Simulation summary

1. reaction IrF* → Ir* + F* on Ir(111) precovered with 3.9 CO per nm², 1.03 nm² surface supercell: harmonic transition-state theory on r²SCAN+rVV10//rev-vdW-DF2 (remark: the same calculation in rev-vdW-DF2 missed its lab check on clean surfaces' barriers) 200 °C forward rate constant, log10(k/s⁻¹) -2.2, 300 °C forward rate constant, log10(k/s⁻¹) 0.5, 400 °C forward rate constant, log10(k/s⁻¹) 2.4
2. intermediate in the aqueous oxidation of the Si-H bond of Si(SiH3)(PH2)(OH)-H (a cluster model of silicon with phosphorus) by H2O2, 3 further explicit waters, etchant at 1 mol/L, multistep oxidation; at this point: adduct: B3LYP-D4/C-PCM length of the Si–H bond to the leaving group 1.539 Å
3. Cl/MoSi2(112) (tetragonal, Si termination, N precoverage 9.7 nm⁻²), 1.24 nm² surface supercell: optB88-vdW//rev-vdW-DF2 (remark: the same calculation in rev-vdW-DF2 missed its lab check on clean surfaces; the surface itself rearranges; the layer has a lower arrangement that the search missed; may include a further rebuilding of the surface) adsorption energy (negative values indicate binding) -4.21 eV, shift in adsorption energy vs. the clean surface (positive if weaker) -0.44 eV
4. wurtzite AlN containing 8.33 at.% gallium relative to total cations, zero stress, one Al44Ga4N48 special quasirandom structure (SQS), single-domain: r²SCAN (remark: the same calculation in r2SCAN+rVV10 missed its lab check) d33 4.5 pm/V, d31 -1.9 pm/V, d15 -2.5 pm/V, d33,f piezo coefficient of a clamped thin film (c-axis direction) 3.53 pm/V
5. germanium-I, Ti in an interstitial position, N↑ − N↓ equivalent to 2 μB at q = +2 and 3 μB at q = +1: HSE (remark: such energies were too low in their lab check) vertical PL energy, conduction band electron captured by the defect at q = +2 0.60 eV, Franck-Condon photoionization energy for electron release from charge +1 0.71 eV, vertical emission energy for radiative hole capture at charge state +1 0.08 eV, E_opt (vertical), hole photoionization to the valence band from charge +2 0.19 eV
6. gas-phase reaction Si(CH2SiMe3)(OMe)3 → Si(OMe)3 + CH2SiMe3: PBE0-D3(BJ) bond dissociation enthalpy, ΔH_298 397.5 kJ/mol, entropy of reaction, ΔS_rxn (T = 298 K, P = 1 bar) 210 J/(mol K)
7. an isolated pair of neutral B and I atoms, lowest electronic state found, spin-unrestricted: scalar-relativistic PBE0 (remark: unlike r2SCAN's) net unpaired electron count at an internuclear distance of 0.5 Å 0.00, net unpaired electron count at an internuclear distance of 1 Å 0.00
8. solid Hf(C4H9Se)2(C5H5)2 (C4H9Se has SMILES CC(C)(C)[Se-]), molecular crystal, space group P41212, 4 formula units per primitive cell, hypothetical packing copied from the Zr analogue: rev-vdW-DF2 (remark: this method missed its lab check on differences between like compounds; melting and decomposition are ignored; this method overstates metal-organics' vapor pressures, on average over tenfold; this functional's sublimation energies depend on the pseudopotentials) log₁₀(P_sat/Pa) at 25 °C -6.4, log₁₀(P_sat/Pa) at 150 °C 0.6, log₁₀(P_sat/Pa) at 200 °C 2.3, log₁₀(P_sat/Pa) at 250 °C 3.7, sublimation temperature T_sub at a vapour pressure of 1 mmHg 467 K
9. ruthenium metal (Fm-3m, cubic), Ru-site Re at the (111) ISF: r²SCAN (VASP) defect relaxation volume away from the fault, in the bulk-like region 1.4 Å3
10. bare Mo(110) surface, Mo(CO)6 adsorbed on a full inhibitor layer of 1-hexyne (bound by BuCCH → C6H9* + ½ H2; 5.9 per nm²), less one molecule per cell,, 1.54 nm² surface unit cell: r²SCAN+rVV10 smallest separation between an O atom of the molecule and an H atom of an inhibitor 2.41 Å, precursor Mo height relative to the top of the undisturbed layer (highest heavy atom) 2.1 Å, net QTAIM (Bader) charge of the adsorbed species -0.03 e
11. gas-phase reaction GaMe2(OEt) → GaMe2 + OEt: a collision-limit estimate on ωB97M-V//PBE0-D3(BJ) (remark: not checked against measurements) upper limit of log10 k∞ (k∞ in s⁻¹) at 200 °C -23.8, upper limit of log10 k∞ (k∞ in s⁻¹) at 300 °C -16.3, upper limit of log10 k∞ (k∞ in s⁻¹) at 400 °C -10.9
12. unsupported 5-cation-layer ZrO2 (101) slab cleaved from the tetragonal P42/nmc phase, each surface loses 4 O per 45 Å² cell and gains 2 F per O lost, hkl referred to a 3.6 × 3.6 × 5.2 Å cell: LDA on r²SCAN+rVV10 geometries (remark: not checked against measurements) parent bulk phase energy with the monoclinic (P21/c) bulk set to zero 54.7 meV per cation
13. interstitial H in a Ti3AlC(001)/a-HfO2/Ti3AlC(001) stack, 0.9 Å from the outermost atomic plane of the electrode at interface 1, 7.2×10¹³ cm⁻²: LAK (remark: one site in one model; not checked against measurements) formation energy with the electron reservoir at the electrode Fermi level and H2 molecules as the atomic reservoir -0.35 eV
14. gas-phase reaction InMe2 → InMe + Me: a collision-limit estimate on ωB97M(2)//PBE0-D3(BJ) (remark: not checked against measurements) upper limit of log10 k∞ (k∞ in s⁻¹) at 200 °C 3.9, upper limit of log10 k∞ (k∞ in s⁻¹) at 300 °C 6.1, upper limit of log10 k∞ (k∞ in s⁻¹) at 400 °C 7.6
15. benzotriazole adsorbed on amorphous Si2N2O with 1.7 NH2, 3.4 OH and 3.4 NH per nm², adsorbed as the whole molecule, 0.85 per square nanometre: RPBE-D3//r²SCAN+rVV10 (remark: not checked against measurements; one small patch, and a learned potential made the glass; the surface is metastable, as it has a lower form) E_ads (negative for stable adsorption) -1.02 eV
16. Ti on Ru's site in amorphous Ru37Ta37N26, mean over sites: RPBE on r²SCAN geometries (remark: not checked against measurements; a learned potential made the glass; some hops differ from the host atom's; only 1 site gave a value; sites were chosen for an easy hop of the host's atom) binding energy to a neighboring Ru vacancy (positive = attractive) 0.28 eV, vacancy-assisted diffusion activation energy measured from the Ru self-diffusion value (difference of migration barriers, less the binding to the vacancy) -1.52 eV
17. lone lithium adatom on suspended monolayer 1H-MoS2 with one Mo and three of its coordinating S atoms missing, cut from the upper surface, binding site reached from above the sheet: r²SCAN+rVV10 Bader charge on the Li atom 0.91 e, μ_Li (Hirshfeld) 0.01 μ_B, net spin moment 1 μ_B, minimum Li–S separation 2.38 Å, minimum Li–Mo separation 2.89 Å
18. interstitial O in amorphous In-Ga-Zn oxide (In:Ga:Zn = 2:1:2), at a site where it rests at charge 0 as a peroxide ion, with O bonded to Zn at 1.99 Å, Zn at 2.05 Å, and O bonded to Ga at 2.10 Å, In at 2.24 Å, Zn at 2.25 Å, Fermi level at the conduction band minimum, against ½O2: HSE06 (relaxed in HSE06) (remark: a learned potential made the glass; not checked against measurements, and a related check on crystals missed; one site in one model) energy of formation for charge state 0 0.84 eV, energy of formation for charge state -1 0.41 eV, energy of formation for charge state -2 -0.62 eV
19. InGaZnO4 (amorphous, quench rate = 270 K/ps), O atom (bonded to 1 In, 1 Ga and 1 Zn at 1.84 to 2.11 Å), non-defective cell, melt-quench realization 1: LAK on r²SCAN geometries (remark: such values missed their lab check; a learned potential made the glass) ¹⁷O quadrupolar coupling constant C_Q -4.09 MHz
20. SiH2 adsorbed at the bare (0001) face of α-Al2O3, adsorbed as the whole molecule, 0.73 per square nanometre: r²SCAN+rVV10 (remark: at best metastable, as a reacted form is lower in r2SCAN+rVV10) shortest adsorbate–surface Si–Al distance 2.32 Å, shortest adsorbate–surface Si–O distance 1.81 Å, largest change in Si-H bond length on adsorption -0.037 Å
21. CO2/Rh(111), clean surface, adsorbed as the whole molecule, 1.01 per square nanometre: rev-vdW-DF2 shortest adsorbate–surface C–Rh distance 2.06 Å
22. the gas-phase dissociation SiHFBrI → SiHFBr + I: B2GP-PLYP-D3(BJ)//ωB97X-D3(BJ) (remark: not checked against measurements) bond dissociation energy D_0 3.18 eV
23. reaction of adsorbed Al(CH3)2 with adsorbed WBr5 to form adsorbed Al(CH3)2Br and WBr4 on W(110): harmonic transition-state theory on rev-vdW-DF2 (remark: this method missed its lab check on barriers; close to its periodic image, so may depend on the cell's size; only an estimate, as no saddle converged; a reactant or product has no intact minimum) log10 of the site-normalized forward rate constant in s⁻¹ at unit coverages, 200 °C 13.0, log10 of the site-normalized forward rate constant in s⁻¹ at unit coverages, 300 °C 13.1, log10 of the site-normalized forward rate constant in s⁻¹ at unit coverages, 400 °C 13.1
24. the gas-phase reaction GeMe3(nBu) → GeMe3 + nBu: a collision-limit estimate on CCSD(T)//PBE0-D3(BJ) (remark: not checked against measurements) upper limit of log10 k∞ (k∞ in s⁻¹) at 200 °C -16.4, upper limit of log10 k∞ (k∞ in s⁻¹) at 300 °C -10.0, upper limit of log10 k∞ (k∞ in s⁻¹) at 400 °C -5.5